Be4HgS5 (space group I-4m2), -2% uniaxial strain along [110]; r²SCAN (remark: without LO-TO splitting); highest Γ-point phonon frequency: 645 1/cm
TaSn2S3Te3 (space group P3m1); r2SCAN+rVV10; ΔH_f: -0.4 eV per atom
SbAs3N4O4 (space group P1); r2SCAN+D4; average electron effective mass: 0.52 m_0
Al4AsS3 (space group I4/mmm), +1.2% uniaxial strain along [001]; PBEsol; electronic DOS in a window of about ±0.2 eV centered on the Fermi energy: 0.329 states/eV per atom; total energy per atom referenced to zero strain: 1.021 meV/atom; axial stress under uniaxial loading (tensile positive): 1.474 GPa